| Formula | Symmetry | System | Theory | IP [eV] |
|---|---|---|---|---|
| copper aluminum disulfide | P-4m2, #115 | (001)-oriented surface | r²SCAN+rVV10 | 4.93 |
| CaSi4O9 | P21/c | (010) surface | r2SCAN | 6.39 |
| As1 Bi3 O6 | P-1, #2 | (1-10)-oriented surface | r2SCAN | 5.40 |
| O13 Sn3 Ta2 Zn2 | P-1, #2 | (103)-oriented surface | r2SCAN | 7.18 |
| Ba1 S2 Zn1 | C2/c, #15 | (010)-oriented surface | r²SCAN+rVV10 | 4.57 |
| La1 O2 Tl1 | R-3m, #166 | (0001)-oriented surface | r2SCAN | 5.12 |
| Cl1 Lu1 Se1 | Pmmn, #59 | (001)-oriented surface | r²SCAN+D4 | 6.37 |
| Cu1 O3 Sc1 Zn1 | R3m, #160 | (11-20)-oriented surface | r2SCAN | 4.53 |
| Ba2CuScO3Te | P4/nmm | (001) surface | r²SCAN+rVV10 | 2.05 |
| Cu6 Nb1 O8 | I422, #97 | (112)-oriented surface | r2SCAN | 5.55 |
| sinhalite (MgAlO(BO3)) | - | (210)-oriented surface | r2SCAN | 6.37 |
| Ge5 O14 Tl8 | R-3c, #167 | (10-14)-oriented surface | r2SCAN | 5.45 |
| N3 Na1 Ti2 | P-3m1, #164 | (01-12)-oriented surface | r2SCAN | 4.26 |
| magnesium aluminate spinel | - | (100)-oriented surface | r2SCAN | 6.52 |
| S1 Se2 Zn3 | Cmc2_1, #36 | (100)-oriented surface | r²SCAN+rVV10 | 6.19 |
| Li1 Se8 Sn4 | R-3m, #166 | (0001)-oriented surface | r2SCAN | 5.67 |